In₂O₃(010) surface [Pbcn], 11.1 Å thin film by SevenNet-0 (machine-learned potential) -> specific surface energy 1.13 J m-2
La₆CO₅(010) surface [C2/m], 10.9 Å thin film by r2SCAN meta-GGA -> specific surface energy 1.12 J m-2
ullmannite-type IrBiTe(001) surface, 6.5 Å thin film by HSE06 hybrid DFT (remark: doubtful: it includes the strain energy of another functional's geometry) -> specific surface energy 0.86 J m-2
WPt₂Ni(100) surface [I4/mmm], 5.7 Å thin film by HSE06 hybrid DFT (remark: doubtful: it includes the strain energy of another functional's geometry) -> specific surface energy 2.88 J m-2
TaMn5Al4 [P4/mmm], (110) surface, 8.4 Å film by r2SCAN meta-GGA -> specific surface energy 1.67 J m-2
Pt₂Sn₅(101̄1) surface [R3̄m], 11.7 Å thin film by r²SCAN+SOC (remark: doubtful: it includes the strain energy of another functional's geometry) -> specific surface energy 0.53 J m-2
Bi₂Se₂Te(100) surface [Immm], 6.4 Å thin film by DFT (PBEsol) -> specific surface energy 0.56 J m-2
MnCuGa(112̄0) surface [P6̄m2], 4.1 Å thin film by r2SCAN meta-GGA (remark: doubtful: it includes the strain energy of another functional's geometry) -> specific surface energy 1.39 J m-2
AgCd2GaSe4 [I-42m], (100) surface, 6.0 Å film by r2SCAN meta-GGA -> specific surface energy 0.56 J m-2
Zr₄CuGa(101) surface [P4/mcc], 8.1 Å thin film by r2SCAN meta-GGA -> specific surface energy 1.71 J m-2
Ba2NiGe [R3m], (11-20) surface, 4.3 Å film by HSE06 hybrid DFT (remark: doubtful: it includes the strain energy of another functional's geometry) -> specific surface energy 0.50 J m-2
TiRhCoSn(110) surface [F4̄3m], 4.4 Å thin film by GAM (remark: not the ground state; doubtful: it includes the strain energy of another functional's geometry) -> specific surface energy 1.71 J m-2
Ca₃Pt₂In₃(101̄0) surface [P6̄2m], 6.4 Å thin film by PET-OMat-S (machine-learned potential) -> specific surface energy 0.72 J m-2
Ti₂InN MAX phase(101̄0) surface, 7.9 Å thin film by DFT (PBEsol) -> specific surface energy 2.40 J m-2
Pd2Ni3GeSi3 [Amm2], (010) surface, 21.5 Å film by HSEsol (remark: doubtful: it includes the strain energy of another functional's geometry) -> specific surface energy 1.83 J m-2
Cr₄Fe(100) surface [C2/m], 11.5 Å thin film by MACE-MPA-0 (machine-learned potential) -> specific surface energy 3.22 J m-2
MoVC2 [P-3m1], (10-10) surface, 9.9 Å film by DFT (PBEsol) -> specific surface energy 2.23 J m-2
K2Se5 [C2/m], (010) surface, 12.4 Å film by PET-MAD-S 1.6 (machine-learned potential) -> specific surface energy 0.28 J m-2
Ti₆GaC(112̄0) surface [R3̄], 11.6 Å thin film by HSE06 hybrid DFT (remark: doubtful: it includes the strain energy of another functional's geometry) -> specific surface energy 2.24 J m-2
GdCuGa3 [I4mm], (100) surface, 8.2 Å film by r2SCAN meta-GGA (remark: doubtful: it includes the strain energy of another functional's geometry) -> specific surface energy 1.20 J m-2
AcHO₂(100) surface [P2₁], 17.0 Å thin film by HSE06 hybrid DFT -> specific surface energy 0.47 J m-2
Ge₆SiC(112̄0) surface [R3m], 7.6 Å thin film by HSE06 hybrid DFT (remark: doubtful: it includes the strain energy of another functional's geometry) -> specific surface energy 0.85 J m-2
Nb₈Mn(100) surface [I4/mmm], 9.7 Å thin film by r2SCAN meta-GGA -> specific surface energy 2.44 J m-2
Sc₄RhNi₂(0001) surface [R3̄m], 21.6 Å thin film by DFT (PBEsol) -> specific surface energy 1.08 J m-2